Calculated properties

compound	case	method	remark	result
wurtzite Zn₀.₆₇Mg₀.₃₃O:Ge with 4.17% cation-site substitution and 4.17% of cation sites vacant for charge compensation	stress-free, Zn₂₈Mg₁₆Ge₂O₄₈ SQS supercell, one configuration, monodomain	DFT-HSE06	not checked against measurements	piezoelectric stress coefficient e33 1.36 C m⁻²; piezoelectric stress coefficient e31 -0.49 C m⁻²; piezoelectric stress coefficient e15 -0.38 C m⁻²; effective piezoelectric stress coefficient e31,f of a clamped film -1.20 C m⁻²
polar orthorhombic Hf₀.₅Zr₀.₅O₂ (space group Pca2_1) with 6.25% of the cations replaced by La and 3.12% of the anions replaced by H	σ = 0, Hf₁₅Zr₁₅La₂O₆₂H₂ SQS (one configuration), monodomain, direction 1 = longest axis, direction 3 = +P defined from the fluorite structure	r²SCAN+rVV10	not checked against measurements	piezoelectric stress coefficient e33 -1.57 C m⁻²; piezoelectric stress coefficient e31 -1.62 C m⁻²; piezoelectric stress coefficient e32 -1.62 C m⁻²; piezoelectric stress coefficient e15 -0.25 C m⁻²; piezoelectric stress coefficient e24 0.59 C m⁻²
polar orthorhombic (Pca21) ZrO₂ with La on 12.5% of the cation sites and W on 6.25% of the cation sites	σ = 0, Zr₂₆La₄W₂O₆₄ SQS (one configuration), monodomain, direction 1 = longest axis, direction 3 = +P defined from the fluorite structure	DFT (LDA)	not checked against measurements	piezoelectric stress coefficient e33 -2.19 C m⁻²; piezoelectric stress coefficient e31 -0.79 C m⁻²; piezoelectric stress coefficient e32 -0.73 C m⁻²; piezoelectric stress coefficient e15 -0.01 C m⁻²; piezoelectric stress coefficient e24 1.18 C m⁻²
polar orthorhombic (Pca21) Hf₀.₅Zr₀.₅O₂ with Na on 6.25% of the cation sites and compensating vacancies on 4.69% of the O sites	σ = 0, Hf₁₅Zr₁₅Na₂O₆₁ SQS (one configuration), monodomain, direction 1 = longest axis, direction 3 = +P defined from the fluorite structure	DFT-PBEsol	not checked against measurements	piezoelectric stress coefficient e33 -0.66 C m⁻²; piezoelectric stress coefficient e31 0.43 C m⁻²; piezoelectric stress coefficient e32 -1.38 C m⁻²; piezoelectric stress coefficient e15 0.19 C m⁻²; piezoelectric stress coefficient e24 0.69 C m⁻²